RPBE//r²SCAN+rVV10 run on clean silicon (001) 2×1 surface under an equibiaxial in-plane strain of +1.5%, reaction GeH4(g) → GeH3* + H* (dissociative adsorption) at the two atoms of one dimer (bare Si and bare Si), 2.44 nm² supercell (remark: r2SCAN+rVV10 missed its lab check on barriers) finished: Ea from the adsorbed state = 0.18 eV, apparent activation energy (TS relative to the separated reactants) = 0.25 eV, reverse barrier = 2.07 eV, Ea,overall (largest energy increase from any state to a later one) = 0.25 eV
a collision-limit estimate on r²SCAN-D4//PBE0-D3(BJ) run on gas-phase reaction Ni(PF3)3 → Ni(PF3)2 + PF3 (remark: not checked against measurements) finished: upper-bound log10 k(p→∞) at 200 °C, with k in s⁻¹ = -1.0, upper-bound log10 k(p→∞) at 300 °C, with k in s⁻¹ = 2.3, upper-bound log10 k(p→∞) at 400 °C, with k in s⁻¹ = 4.6
DD-PBE0 run on interstitial H in amorphous In-Ga-Zn oxide (In:Ga:Zn = 1:1:4), mean over sites (remark: a learned potential made the glass; leaves out levels buried in the valence band, so may be too shallow) finished: EKS(H, occupied) − EC at charge state -1 = -2.87 eV
hybrid DFT (HSE06) run on Ge dangling bond with two Ge and one Si back-bond near the SiO2/Si0.25Ge0.75(001) interface, the Si0.25Ge0.75 relaxed, 0.5 Å into the Si0.25Ge0.75 from interface 2, total charge +1, reaction: Ge-H + H on an anion → bare Ge + H2 (remark: one path at one site in one model; this method missed its lab check) finished: initial-state energy relative to an isolated neutral dangling bond, gas-phase H2 and a hole at the valence-band maximum of Si0.25Ge0.75 = 0.17 eV, E_saddle w.r.t. isolated dangling bond (q = 0) + H2(g) + hole at the Si0.25Ge0.75 VB edge = 0.61 eV, ΔE of the final state (reference: dangling bond alone at q = 0, free H2, one hole at the Si0.25Ge0.75 VBM) = 0.35 eV